[HSE06] wurtzite GaN [No. 186], N vacancy defect, charge +2, spin 1/2, about C3v symmetry, nucleus: Ga with 4 N at 1.93 to 1.98 Å, 3.05 Å from the atom with the most spin, mean of 6 alike (remark: this charge is never the stable one; rough, as it's sensitive to the k-mesh; the isotropic part lacks core polarization): principal value of A(⁶⁹Ga) closest to zero = 18.8 MHz, intermediate-magnitude principal value of the ⁶⁹Ga hyperfine tensor = 19.1 MHz, ⁶⁹Ga principal hyperfine coupling constant (largest in magnitude) = 23.1 MHz